Simulation summary

Q: What does r2SCAN give for brittle cleavage parallel to the (111) crystallographic plane of strontium titanium oxide SrTiO3 in Pm-3m (cubic perovskite, a cut that splits one atomic plane's atoms between the two sides, O outermost on one side and Sr and O on the other) (remark: in r2SCAN the structure is unstable, or nearly so, even before it's strained; this cut was chosen for its relaxed work, and a flat one may break fewer bonds; on a k-mesh that may miss the band edges)?
A: The calculated band gap (at a rigid opening of 1.4 Å) is 0.48 eV, the calculated band gap (at a rigid opening of 1.9 Å) is 0.20 eV, the calculated band gap (at a rigid opening of 2.6 Å) is 0.11 eV and the calculated band gap (at a rigid opening of 3.6 Å) is 0.12 eV.

Q: What does HSE06 on r2SCAN geometries give for an ordered substitutional alloy with Sn occupying 1/8 of the In sites in indium phosphide InP in F-43m (charge-neutral In7SnP8 cell with F-43m symmetry, under [111] uniaxial tensile stress, remaining stresses zero) (remark: on a coarse k-mesh that may miss the band edges)?
A: The band gap (from the highest filled to the lowest empty level, so zero if the guest adds carriers, at r2SCAN's highest stress) is 0.00 eV.

Task: estimate the r2SCAN result for brittle cleavage parallel to the (111) crystallographic plane of cadmium sulfide CdS in F-43m (cleaved between atomic layers 2.54 Å apart, one surface Cd-terminated and the other S-terminated) (remark: on a k-mesh that may miss the band edges).
Answer: calculated band gap (at a rigid opening of 1.4 Å) 0.00 eV, calculated band gap (at a rigid opening of 1.9 Å) 0.00 eV, calculated band gap (at a rigid opening of 2.6 Å) 0.00 eV and calculated band gap (at a rigid opening of 3.6 Å) 0.00 eV

Task: estimate the HSE06 on r2SCAN geometries result for BaTiO3 in P4mm (tetragonal perovskite structure, in tension along [101], other stresses relaxed) (remark: in r2SCAN the structure is unstable, or nearly so, even before it's strained; on a coarse k-mesh that may miss the band edges).
Answer: band gap (at r2SCAN's highest stress) 4.69 eV